Calculated properties

Q: What does r2SCAN give for LiTcO4 (P-1)?
A: The per-atom electron population of the occupied Tc(4d) states is 4.2, the band center ε_4d − E$_{VBM}$ of occupied Tc states is -4.12 eV, the per-atom electron population of the occupied O(2p) states is 4.7 and the band center ε_2p − E$_{VBM}$ of occupied O states is -1.74 eV.